DFT results

[DFT (r2SCAN)] Lu2Au3Hg (P4mm): formation enthalpy = -0.79 eV per atom